* Nb2Te3 (C2/m), (100) surface, 18.6 Å film: LDA (remark: doubtful: it includes the strain energy of another functional's geometry) surface formation energy 0.2 J m⁻²
* HfPt8 (I4/mmm, no. 139): PET-MAD-S 1.6 (machine-learned potential) cell volume per atom 16 Å3/atom
* Sc2Au3Ag, slab model of the (110) surface, ≈12-Å-thick layer: PBEsol N(E) within ~0.2 eV of EF 0.549 states/eV per atom
* Sb2SSeTe, point defect Pb(Sb) (site 4 of 6) in a sheet, 1 of 18 replaced: optB86b-vdW (remark: doubtful: it includes the strain energy of another functional's geometry) substitution energy 0.3 eV
* CaCoNi2Ga4(11-20) surface (R-3m, no. 166), d_slab = 8.0 Å: HSE12s (remark: doubtful: it includes the strain energy of another functional's geometry) surface formation energy 1.2 J m⁻²
* omega-Ta (P6/mmm): WC N(E) within ~0.4 eV of EF 1.034 states/eV per atom
* MgCd3ZnTe5 (R3m): PBEsol (remark: without LO-TO splitting) maximum zone-center phonon frequency (no LO-TO splitting) 268 cm-1
* Nb5Ru6Pt (C2/m, no. 12), point defect Zr(Nb) (site 3 of 3), 1 of 10 replaced: HSE06 N(E) within ~0.4 eV of EF 0.375 states/eV per atom